Relaxed structures from a DFT study of IrF6 adsorbed on Ir(211) precovered with 3.7 Si per nm²

They can include metastable forms and reference structures, such as a clean host or a free molecule. Learned potentials proposed many of the starting structures, and made any amorphous part.

A slab (F6Ir73Si4), relaxed in rev-vdW-DF2 with the first 36 atoms held:
83
Lattice="10.5678 0 0 -2.1136 10.3543 0 0 0 25" pbc="T T F"
Ir 9.511 0.863 6
Ir 7.397 2.589 6
Ir 5.284 4.314 6
Ir 3.17 6.04 6
Ir 1.057 7.766 6
Ir -1.057 9.492 6
Ir 3.523 0 6.788
Ir 1.409 1.726 6.788
Ir -0.705 3.451 6.788
Ir 7.75 5.177 6.788
Ir 5.636 6.903 6.788
Ir 3.523 8.629 6.788
Ir 5.988 0.863 7.575
Ir 3.875 2.589 7.575
Ir 1.761 4.314 7.575
Ir -0.352 6.04 7.575
Ir 8.102 7.766 7.575
Ir 5.988 9.492 7.575
Ir 0 0 8.363
Ir 8.454 1.726 8.363
Ir 6.341 3.451 8.363
Ir 4.227 5.177 8.363
Ir 2.114 6.903 8.363
Ir 0 8.629 8.363
Ir 2.466 0.863 9.151
Ir 0.352 2.589 9.151
Ir 8.806 4.314 9.151
Ir 6.693 6.04 9.151
Ir 4.579 7.766 9.151
Ir 2.466 9.492 9.151
Ir 7.045 0 9.938
Ir 4.932 1.726 9.938
Ir 2.818 3.451 9.938
Ir 0.705 5.177 9.938
Ir -1.409 6.903 9.938
Ir 7.045 8.629 9.938
Ir 9.496 0.841 10.699
Ir 7.391 2.565 10.687
Ir 5.267 4.305 10.685
Ir 3.146 6.023 10.652
Ir 1.04 7.751 10.701
Ir -1.073 9.48 10.668
Ir 1.393 1.706 11.468
Ir 9.837 3.421 11.482
Ir 7.721 5.154 11.49
Ir 5.621 6.879 11.48
Ir 3.499 8.607 11.494
Ir 1.402 10.326 11.485
Ir 5.988 0.851 12.272
Ir 3.882 2.587 12.253
Ir 1.765 4.33 12.282
Ir -0.343 6.034 12.268
Ir 8.115 7.761 12.252
Ir 5.989 9.491 12.258
Ir 4.206 5.212 13.037
Ir 0.044 0.009 13.113
Ir 6.381 3.451 13.106
Ir 2.14 6.898 13.086
Ir -0.014 8.672 13.081
Ir 8.521 1.77 13.228
Ir 2.471 0.887 13.805
Ir 0.403 2.617 13.816
Ir 8.852 4.383 13.835
Ir 4.579 7.762 13.808
Ir 6.634 5.971 13.944
Ir 2.431 9.446 13.915
Ir 2.832 3.43 14.532
Ir 9.119 6.911 14.535
Ir 7 8.501 14.514
Ir 4.892 1.711 14.585
Ir 0.713 5.171 14.574
Ir 4.922 10.289 14.623
Si 9.399 0.381 15.117
Si 7.114 2.27 15.116
Si 5.047 4.319 15.089
Si 0.911 7.65 15.057
F 10.198 0.949 16.44
F 7.595 3.146 16.429
F 0.384 4.525 16.519
Ir 9.725 3.029 17.299
F 0.805 2.635 18.117
F 9.043 4.572 18.133
F 8.672 1.781 18.271

A slab (F6Ir73Si4), relaxed in rev-vdW-DF2 with the first 36 atoms held:
83
Lattice="10.5678 0 0 -2.1136 10.3543 0 0 0 25" pbc="T T F"
Ir 9.511 0.863 6
Ir 7.397 2.589 6
Ir 5.284 4.314 6
Ir 3.17 6.04 6
Ir 1.057 7.766 6
Ir -1.057 9.492 6
Ir 3.523 0 6.788
Ir 1.409 1.726 6.788
Ir -0.705 3.451 6.788
Ir 7.75 5.177 6.788
Ir 5.636 6.903 6.788
Ir 3.523 8.629 6.788
Ir 5.988 0.863 7.575
Ir 3.875 2.589 7.575
Ir 1.761 4.314 7.575
Ir -0.352 6.04 7.575
Ir 8.102 7.766 7.575
Ir 5.988 9.492 7.575
Ir 0 0 8.363
Ir 8.454 1.726 8.363
Ir 6.341 3.451 8.363
Ir 4.227 5.177 8.363
Ir 2.114 6.903 8.363
Ir 0 8.629 8.363
Ir 2.466 0.863 9.151
Ir 0.352 2.589 9.151
Ir 8.806 4.314 9.151
Ir 6.693 6.04 9.151
Ir 4.579 7.766 9.151
Ir 2.466 9.492 9.151
Ir 7.045 0 9.938
Ir 4.932 1.726 9.938
Ir 2.818 3.451 9.938
Ir 0.705 5.177 9.938
Ir -1.409 6.903 9.938
Ir 7.045 8.629 9.938
Ir 9.495 0.84 10.7
Ir 7.391 2.559 10.693
Ir 5.269 4.302 10.684
Ir 3.149 6.026 10.651
Ir 1.043 7.755 10.698
Ir -1.072 9.482 10.676
Ir 1.392 1.704 11.464
Ir 9.839 3.42 11.485
Ir 7.724 5.152 11.491
Ir 5.626 6.875 11.476
Ir 3.501 8.609 11.489
Ir 1.4 10.33 11.484
Ir 3.888 2.586 12.249
Ir -0.35 6.046 12.24
Ir 5.99 0.832 12.312
Ir 1.772 4.326 12.267
Ir 8.112 7.771 12.252
Ir 5.981 9.493 12.271
Ir 4.213 5.21 13.045
Ir 0.039 0.012 13.124
Ir 6.379 3.462 13.09
Ir 2.149 6.904 13.085
Ir -0.01 8.675 13.097
Ir 8.527 1.751 13.234
Ir 2.477 0.899 13.806
Ir 0.399 2.614 13.823
Ir 8.861 4.377 13.848
Ir 4.588 7.743 13.79
Ir 2.42 9.452 13.897
Ir 6.644 5.977 13.957
Ir 2.807 3.457 14.537
Ir 0.71 5.168 14.536
Ir 9.129 6.894 14.532
Ir 7.014 8.526 14.501
Ir 4.891 1.748 14.596
Ir 4.9 10.28 14.617
Si 7.139 2.311 15.067
Si 5.046 4.312 15.104
Si 0.908 7.596 15.068
Si 9.519 0.407 15.227
F -0.004 0.664 16.517
F 7.752 2.863 16.498
F 5.072 9.83 16.693
Ir 8.508 0.928 17.496
F 6.866 1.284 18.339
F 9.578 2.241 18.34
F 7.037 9.771 18.416

A slab (F6Ir73Si4), relaxed in rev-vdW-DF2 with the first 36 atoms held:
83
Lattice="10.5678 0 0 -2.1136 10.3543 0 0 0 25" pbc="T T F"
Ir 9.511 0.863 6
Ir 7.397 2.589 6
Ir 5.284 4.314 6
Ir 3.17 6.04 6
Ir 1.057 7.766 6
Ir -1.057 9.492 6
Ir 3.523 0 6.788
Ir 1.409 1.726 6.788
Ir -0.705 3.451 6.788
Ir 7.75 5.177 6.788
Ir 5.636 6.903 6.788
Ir 3.523 8.629 6.788
Ir 5.988 0.863 7.575
Ir 3.875 2.589 7.575
Ir 1.761 4.314 7.575
Ir -0.352 6.04 7.575
Ir 8.102 7.766 7.575
Ir 5.988 9.492 7.575
Ir 0 0 8.363
Ir 8.454 1.726 8.363
Ir 6.341 3.451 8.363
Ir 4.227 5.177 8.363
Ir 2.114 6.903 8.363
Ir 0 8.629 8.363
Ir 2.466 0.863 9.151
Ir 0.352 2.589 9.151
Ir 8.806 4.314 9.151
Ir 6.693 6.04 9.151
Ir 4.579 7.766 9.151
Ir 2.466 9.492 9.151
Ir 7.045 0 9.938
Ir 4.932 1.726 9.938
Ir 2.818 3.451 9.938
Ir 0.705 5.177 9.938
Ir -1.409 6.903 9.938
Ir 7.045 8.629 9.938
Ir 9.495 0.84 10.7
Ir 7.391 2.559 10.693
Ir 5.269 4.301 10.683
Ir 3.148 6.025 10.651
Ir 1.043 7.754 10.698
Ir -1.073 9.481 10.676
Ir 1.391 1.703 11.464
Ir 9.838 3.419 11.485
Ir 7.723 5.151 11.491
Ir 5.625 6.874 11.476
Ir 3.5 8.608 11.488
Ir 1.399 10.33 11.483
Ir 3.887 2.585 12.249
Ir -0.351 6.045 12.239
Ir 5.99 0.832 12.312
Ir 1.77 4.324 12.265
Ir 8.111 7.77 12.252
Ir 5.98 9.492 12.271
Ir 4.211 5.209 13.043
Ir 0.038 0.01 13.122
Ir 6.378 3.462 13.091
Ir 2.148 6.903 13.084
Ir -0.01 8.674 13.096
Ir 8.524 1.749 13.229
Ir 2.476 0.898 13.805
Ir 0.395 2.611 13.825
Ir 8.861 4.375 13.848
Ir 4.587 7.742 13.789
Ir 2.419 9.451 13.896
Ir 6.643 5.976 13.956
Ir 2.805 3.455 14.536
Ir 0.709 5.166 14.535
Ir 9.128 6.893 14.531
Ir 7.013 8.524 14.5
Ir 4.89 1.746 14.595
Ir 4.901 10.28 14.617
Si 7.139 2.308 15.066
Si 5.044 4.312 15.102
Si 0.907 7.594 15.067
Si 9.521 0.407 15.226
F -0.005 0.647 16.521
F 7.754 2.862 16.496
F 5.073 9.828 16.693
Ir 8.509 0.929 17.492
F 6.866 1.292 18.331
F 9.579 2.243 18.334
F 7.027 9.774 18.422

A slab (F6Ir73Si4), relaxed in rev-vdW-DF2 with the first 36 atoms held:
83
Lattice="10.5678 0 0 -2.1136 10.3543 0 0 0 25" pbc="T T F"
Ir 9.511 0.863 6
Ir 7.397 2.589 6
Ir 5.284 4.314 6
Ir 3.17 6.04 6
Ir 1.057 7.766 6
Ir -1.057 9.492 6
Ir 3.523 0 6.788
Ir 1.409 1.726 6.788
Ir -0.705 3.451 6.788
Ir 7.75 5.177 6.788
Ir 5.636 6.903 6.788
Ir 3.523 8.629 6.788
Ir 5.988 0.863 7.575
Ir 3.875 2.589 7.575
Ir 1.761 4.314 7.575
Ir -0.352 6.04 7.575
Ir 8.102 7.766 7.575
Ir 5.988 9.492 7.575
Ir 0 0 8.363
Ir 8.454 1.726 8.363
Ir 6.341 3.451 8.363
Ir 4.227 5.177 8.363
Ir 2.114 6.903 8.363
Ir 0 8.629 8.363
Ir 2.466 0.863 9.151
Ir 0.352 2.589 9.151
Ir 8.806 4.314 9.151
Ir 6.693 6.04 9.151
Ir 4.579 7.766 9.151
Ir 2.466 9.492 9.151
Ir 7.045 0 9.938
Ir 4.932 1.726 9.938
Ir 2.818 3.451 9.938
Ir 0.705 5.177 9.938
Ir -1.409 6.903 9.938
Ir 7.045 8.629 9.938
Ir 3.146 6.025 10.648
Ir 9.49 0.84 10.708
Ir 7.39 2.56 10.692
Ir 5.271 4.304 10.687
Ir 1.041 7.755 10.696
Ir -1.076 9.482 10.672
Ir 1.389 1.706 11.463
Ir 9.832 3.418 11.486
Ir 7.719 5.151 11.488
Ir 5.623 6.879 11.473
Ir 3.5 8.61 11.488
Ir 1.397 10.33 11.483
Ir 3.891 2.588 12.249
Ir -0.354 6.047 12.241
Ir 5.985 0.844 12.295
Ir 1.769 4.327 12.263
Ir 8.106 7.767 12.251
Ir 5.971 9.497 12.291
Ir 4.206 5.216 13.037
Ir 0.051 0.014 13.115
Ir 6.387 3.445 13.105
Ir 2.144 6.905 13.077
Ir -0.017 8.675 13.088
Ir 8.509 1.777 13.293
Ir 2.482 0.903 13.81
Ir 0.407 2.622 13.818
Ir 8.862 4.389 13.842
Ir 4.582 7.743 13.792
Ir 6.639 5.965 13.94
Ir 2.405 9.448 13.89
Ir 2.805 3.458 14.534
Ir 0.713 5.174 14.534
Ir 9.129 6.901 14.533
Ir 7.009 8.498 14.519
Ir 4.91 1.753 14.583
Ir 4.89 10.255 14.622
Si 9.416 0.394 15.093
Si 5.034 4.315 15.082
Si 0.908 7.604 15.064
Si 7.145 2.309 15.222
F 7.449 3.392 16.472
F 9.881 0.984 16.562
F 4.509 10.24 16.715
Ir 7.859 1.404 17.534
F 6.237 1.871 18.383
F 8.973 2.654 18.411
F 6.284 10.189 18.416

A slab (F6Ir73Si4), relaxed in rev-vdW-DF2 with the first 36 atoms held:
83
Lattice="10.5678 0 0 -2.1136 10.3543 0 0 0 25" pbc="T T F"
Ir 9.511 0.863 6
Ir 7.397 2.589 6
Ir 5.284 4.314 6
Ir 3.17 6.04 6
Ir 1.057 7.766 6
Ir -1.057 9.492 6
Ir 3.523 0 6.788
Ir 1.409 1.726 6.788
Ir -0.705 3.451 6.788
Ir 7.75 5.177 6.788
Ir 5.636 6.903 6.788
Ir 3.523 8.629 6.788
Ir 5.988 0.863 7.575
Ir 3.875 2.589 7.575
Ir 1.761 4.314 7.575
Ir -0.352 6.04 7.575
Ir 8.102 7.766 7.575
Ir 5.988 9.492 7.575
Ir 0 0 8.363
Ir 8.454 1.726 8.363
Ir 6.341 3.451 8.363
Ir 4.227 5.177 8.363
Ir 2.114 6.903 8.363
Ir 0 8.629 8.363
Ir 2.466 0.863 9.151
Ir 0.352 2.589 9.151
Ir 8.806 4.314 9.151
Ir 6.693 6.04 9.151
Ir 4.579 7.766 9.151
Ir 2.466 9.492 9.151
Ir 7.045 0 9.938
Ir 4.932 1.726 9.938
Ir 2.818 3.451 9.938
Ir 0.705 5.177 9.938
Ir -1.409 6.903 9.938
Ir 7.045 8.629 9.938
Ir -1.066 9.469 10.648
Ir 9.502 0.847 10.683
Ir 7.376 2.585 10.687
Ir 5.257 4.299 10.707
Ir 3.171 6.015 10.687
Ir 1.05 7.746 10.7
Ir 1.383 1.707 11.477
Ir 9.848 3.417 11.488
Ir 7.713 5.154 11.503
Ir 5.614 6.871 11.485
Ir 3.499 8.611 11.478
Ir 1.394 10.324 11.486
Ir -0.346 6.036 12.239
Ir 5.974 0.856 12.266
Ir 3.877 2.594 12.252
Ir 1.77 4.332 12.252
Ir 8.116 7.778 12.264
Ir 5.978 9.497 12.25
Ir -2.082 10.341 13.027
Ir 8.444 1.759 13.1
Ir 2.173 6.886 13.098
Ir -0.002 8.656 13.075
Ir 6.346 3.513 13.168
Ir 4.257 5.189 13.297
Ir 2.443 0.842 13.792
Ir 8.856 4.37 13.837
Ir 6.732 6.101 13.813
Ir 4.594 7.783 13.798
Ir 2.429 9.439 13.913
Ir 0.275 2.518 13.956
Ir 2.677 3.335 14.485
Ir 0.697 5.135 14.528
Ir -1.391 6.92 14.534
Ir 7.073 8.659 14.527
Ir 4.84 1.696 14.591
Ir 4.929 10.319 14.586
Si 9.543 0.655 15.092
Si 7.083 2.279 15.071
Si 0.944 7.587 15.063
Si 4.691 3.984 15.493
F 6.324 6.214 15.922
F 7.537 2.978 16.493
F 4.139 4.112 17.126
Ir 6.234 4.682 17.292
F 8.024 5.249 17.495
F 5.366 6.079 18.209
F 6.177 3.396 18.687
